Calculated properties

[DFT (r2SCAN)] orthorhombic ordered HfTa0.5Nb0.5O4 (space group Cmm2), (010) slab, 10.2 Å thin film (remark: doubtful: a label or description may not fit the structure that was computed): workfunction = 3.42 eV
[DFT (r2SCAN)] monoclinic La-Pd-Ni-Cu compound La2PdNiCu (space group P21/m), (010) slab, 4.1 Å thin film: workfunction = 2.56 eV
[BEEF-vdW] tetragonal Mg-Ti-Cu-In compound MgTiCuIn (space group P4mm), (110) slab, 4.3 Å thin film: workfunction = 4.01 eV
[hybrid DFT (HSE06)] silver germanide Ag8Ge, (100) thin film, ca. 9 Å thick, outermost silver exchanged for lithium: workfunction = 3.04 eV
[DFT (PBEsol)] rhombohedral Ni-Ag-Al compound Ni3AgAl4 (space group R3m), (11-20) slab, 6.8 Å thin film: workfunction = 4.29 eV
[DFT (r2SCAN)] lanthanum aluminum germanide LaAlGe2, (001) thin film, roughly 7 angstroms thick, using the ordered phase's crystallographic axes, outermost aluminum atoms replaced by copper (remark: doubtful): workfunction = 4.02 eV
[GAM] orthorhombic ruthenium boride RuB (space group Immm), (100) slab, 8.7 Å thin film: workfunction = 4.66 eV
[MS-PBEl] WReS3Se (space group Cm), sheet, 2 layers (remark: doubtful): workfunction = 3.90 eV